Within a mean-field microkinetic model on RPBE//rev-vdW-DF2 (worse than guessing on published processes), Mo-on-Mo(110) thermal ALD (Mo(C6H5CH3)2 → N2O) (doses: 10 Pa for 2 s then 100 Pa for 10 s, with 5 s purges) (remark: this model missed its lab check; depends on steps whose barriers are unknown; the model has no sink for the precursor's carbon, so any that stays limits growth; saturation is unsure, as dense layers rebuild the surface; no growth of Mo, with solid Mo4O11 favoured; that may be false, as this functional puts deposition too far uphill) is found to have a net Mo growth per cycle at 100 °C of 0.00 atoms/nm², a net Mo growth per cycle at 200 °C of 0.00 atoms/nm² and a net Mo growth per cycle at 300 °C of 0.00 atoms/nm². the thermal ALD process for MoSi2 with MoCl4 as the first precursor and SiH3N(CH3)2 as the second reactant on Si-terminated tetragonal MoSi2(112) (doses: 10 Pa for 2 s then 100 Pa for 10 s, with 5 s purges) was studied in a mean-field microkinetic model on optB88-vdW//rev-vdW-DF2 (worse than guessing on published processes) (remark: this model missed its lab check; some by-products' volatility is assumed; saturation is unsure, as dense layers rebuild the surface; self-limited growth; the amount may depend on the film's assumed reach), where its net Mo growth per cycle at 300 °C equals 13 atoms/nm² and its net Si growth per cycle at 300 °C equals 26 atoms/nm². Within a mean-field microkinetic model on r²SCAN+rVV10//rev-vdW-DF2 (worse than guessing on published processes), the thermal ALD recipe for Mo3Si on silicon-terminated Mo3Si(110) with Mo(N(CH3)2)4 dosed before SiH3Cl (doses: 10 Pa for 2 s then 100 Pa for 10 s, with 5 s purges) (remark: this model missed its lab check; growth from the precursor alone may be false; the model has no sink for the precursor's carbon, so any that stays limits growth; some by-products' volatility is assumed; saturation is unsure, as dense layers rebuild the surface; no growth of Mo3Si, with solid SiC favoured; that may be false, as this functional puts deposition too far uphill; not yet steady) is found to have a net Mo growth per cycle at 100 °C of 0.066 atoms/nm² and a net Si growth per cycle at 100 °C of 0.13 atoms/nm².